Calculated properties

crystal & space group & case & functional & calculated minimum direct band gap [eV] \\
\hline
CdZn₃Se₂Te₂(112̄0) & R3m & d_slab = 10.5 Å & HSE06 hybrid DFT & 2.321 \\